First-principles data

We ran HSE06+D3(BJ) on GaAsSiSe in #156 and found that its calculated band gap is 1.00 eV.
When Lu2C3N6 in #155 (+2.25% isotropic strain within the (10-10) plane) is calculated with HISS, the calculated band gap is 5.32 eV.
When InAl4As2Sb3 in Cm is calculated with revTPSS (remark: doubtful: it includes the strain energy of another functional's geometry), the formation energy is -0.19 eV/atom.
When LaInTe2 in #38 is calculated with DFT-LDA, the formation energy is -1.14 eV/atom.
When Nb5Mo in #65 (-3.6% [010] uniaxial strain, lateral dimensions fixed) is calculated with r2SCAN meta-GGA (remark: without LO-TO splitting), the highest zone-center phonon frequency is 250 cm-1.
When MoF3 in #167 is calculated with r2SCAN meta-GGA (remark: not the ground state; without LO-TO splitting), the highest zone-center phonon frequency is 590 cm-1.
When ordered In0.25Ga0.75P0.5Sb0.5 in #160 is calculated with PET-OMat-S (machine-learned potential), the bulk modulus is 49 GPa.
We ran HSE06 hybrid DFT on ordered CuGa0.5Al0.5O2 in #164 (pressurized to 8 GPa) and found that its calculated smallest direct gap is 3.850 eV.
We ran PBEsol+SOC on CaInVF6 in #149 and found that its largest spin moment on one atom is 1.851 μB and its largest orbital moment on one atom, in size is 0.192 μB.
When CsBi2F7 in #65 (uniaxial [001] strain of -0.75%) is calculated with r2SCAN meta-GGA, the energy relative to the unstrained cell is 0.419 meV/atom and the uniaxial stress, positive in tension is -0.905 GPa.
We ran DFT-LDA on OsHBr6 in #12 and found that its net magnetic moment is 0.00 μB/atom.
We ran r2SCAN0 on CsKPt3Se4 in Fmm2 and found that its volume is 28.5 Å³/atom.
We ran DFT-LDA on TiRhCu2 in I4/mmm and found that its density of states within about 0.2 eV of the Fermi level is 0.403 states/eV per atom and its mean Fermi velocity is 3.978 10⁵ m/s.
We ran PBEsol+DMFT on V3InO6 in #146 and found that its largest lasting moment of a d shell in the paramagnet is 1.940 μB and its largest instantaneous moment of a d shell is 2.145 μB.
We ran r2SCAN meta-GGA on Li2TiF6 in P-31m and found that its lattice constant a is 4.856 Å, its lattice constant c is 4.429 Å, its density is 3.227 g/cm³, its mean distance to the nearest neighbour is 1.908 Å, its shortest distance from Li to its first shell of neighbours is 2.009 Å and its longest distance from Li to its first shell of neighbours is 2.009 Å. As measured, it has a = 4.88, c = 4.55 Å (Li2ZrF6 type, high-pressure phase).
We ran r2SCAN+rVV10 on Pb3Zn2Te5 in #119 and found that its mean electron effective mass is 1.13 m_e.